Zr3S2Se4 (P-3m1)
functional: PBE0
calculated minimum vertical band gap: 2.359 eV

IrAl2 (Immm)
functional: rev-vdW-DF2
average volume per atom: 14.2 Å^3/atom